KBr3 [Pnnm] by G0W0 with spin-orbit coupling => computed electronic band gap 4.49 eV
SrLa4Ti4O15 [P3c1, trigonal] by r2SCAN meta-GGA => ion-clamped dielectric constant (r²SCAN) 5.41
LiNb2In2 [I4/mmm] by GGA-PBEsol => net magnetic moment μ 0.00 μB per atom
U2Ru3Ga [R-3m, rhombohedral] by GGA-PBEsol (remark: the magnetic order is undecided) => maximum on-site magnetic moment 0.24 μB, magnetic polarization J 0.05 T, absolute value of the spin polarization at EF 25 %, energetic preference for ferromagnetism over the lowest-lying alternative ordering 0.0 meV per magnetic atom
NaLiMoO4 [Imma, orthorhombic] by r2SCAN meta-GGA => volume per atom 12.1 Å³/atom
Ba5Ga [P4/mmm, tetragonal] by DFT-LDA => enthalpy of formation -0.12 eV/atom
ErGaO3 [P63cm] by r2SCAN meta-GGA => enthalpy of formation -3.05 eV/atom
RhPS [P213] by r2SCAN meta-GGA => volume per atom 15.2 Å³/atom
NiP8 [I-4, tetragonal] by r2SCAN meta-GGA => enthalpy of formation -0.06 eV/atom
Rb2CaCl4 [I4/mmm] by HSE06 hybrid DFT => computed smallest direct gap 6.40 eV
GaAlTe3 [Cc] by r2SCAN meta-GGA => ion-clamped dielectric constant (r²SCAN) 8.28
Na3Bi4Sb [P4/mmm] by r2SCAN+rVV10 => minimum principal-axis plasma energy ħω_p,min 3.08 eV, solar absorptance αs (flat surface) 16 %, plasmonic figure of merit −ε′/ε″ at 633 nm 1.61, power reflection coefficient at 633 nm 87 %, luminous transmittance in daylight (10 nm film) 39 %, difference in %R between polarizations (λ = 633 nm) 29 points
Sc2BiSb [R-3m, rhombohedral] by r2SCAN meta-GGA => width of the energy window where the principal components of Re ε differ in sign 0.00 eV, chroma in the L*a*b* color space 3, CIELAB lightness 73, a* 1, b* value -3, minimum principal-axis plasma energy ħω_p,min 2.57 eV
HfTaB3 [Cmcm, orthorhombic] by r2SCAN meta-GGA => enthalpy of formation -0.98 eV/atom
Li2Cu3Al [R-3m, rhombohedral] by r2SCAN meta-GGA => crystal density 4.56 g cm⁻³, energy above the lowest-energy combination of other phases 16 meV atom⁻¹, cohesive energy Ec 3.21 eV/atom, DOS(EF) 0.31 per eV per atom
Ti(SCN)2Cl2 [P-1] by r2SCAN+D4 => volume per atom 20.3 Å³/atom
MgNi2Si2 [I4/mmm, tetragonal] by r2SCAN meta-GGA => enthalpy of formation -0.40 eV/atom
Ca2ZnP2 [Pmmn, orthorhombic] by HSE06 hybrid DFT => computed smallest direct gap 1.18 eV
Rh3Pd3Pt4H2 [P-4m2, tetragonal] by r2SCAN meta-GGA => volume per atom 12.8 Å³/atom
arsenolite (As4O6) [Fd-3m] by r2SCAN meta-GGA => crystal density 3.72 g cm⁻³, energy above the lowest-energy combination of other phases -114 meV atom⁻¹, cohesive energy Ec 4.11 eV/atom; vs expt.: density 3.86 g/cm³ (cubic), cohesive energy 4.1007 eV per atom (arsenolite, 0 K)
TlSeH [I4/m, tetragonal] by r2SCAN meta-GGA => ion-clamped dielectric constant (r²SCAN) 7.31
YHBr [R-3m, rhombohedral] by r2SCAN+rVV10 => enthalpy of formation -1.46 eV/atom
ZrCuGa2 [P4/mmm, tetragonal] by GGA-PBEsol => computed electronic band gap 0.00 eV
rock-salt ZrB [Fm-3m] by GGA-PBEsol => constant-volume pressure rise per kelvin at 300 K from DFT-PBEsol 2.88 MPa/K
LiBaBr3 [Ama2, orthorhombic] by r2SCAN+rVV10 => static εr 8.7
LaPtAs [I4_1md, tetragonal] by r2SCAN meta-GGA => computed electronic band gap 0.00 eV
LuPdAs [P-62m, hexagonal] by a learned potential, at 300 K with vibrations, on a structure that the potential relaxed and DFT didn't => mean atomic volume at T = 300 K from a machine-learned force field with lattice vibrations 18.30 Å³/atom
sodium chlorate [R3m, rhombohedral] by r2SCAN meta-GGA => crystal density 2.44 g cm⁻³, energy above the lowest-energy combination of other phases 172 meV atom⁻¹, cohesive energy Ec 2.86 eV/atom; vs expt.: NaClO3 (FeSi type, P213): density 2.49 g/cm³
ZrGaAlSi [I4/mmm, tetragonal] by r2SCAN meta-GGA => volume per atom 16.6 Å³/atom
Na2Ca2Br3Cl3 [R3, rhombohedral] by r2SCAN meta-GGA => enthalpy of formation -2.29 eV/atom
LuIn8P9S36 [I-4, tetragonal] by r2SCAN meta-GGA => high-frequency relative permittivity 5.27
Gd2H4S [R-3m] by time-dependent r2SCAN => main peak position of the TDDFT energy-loss function 18.0 eV